DFT results

## the 180° domain wall on (10-10) in wurtzite Al0.833B0.167N, the zigzag inversion boundary IDB*, one random arrangement of 216 sites
LDA on r2SCAN+rVV10 geometries results
remark: not checked against measurements
σ_DW: 265 mJ/m²
mean energy barrier for one-step propagation of a planar domain wall: 474 mJ/m²